Computed values

We ran SevenNet-0 (machine-learned potential) on Zr2CN [P4/mmm] and found that its enthalpy of mixing ΔH_mix from the Fm-3m end members ZrN and ZrC is -53.13 meV/atom.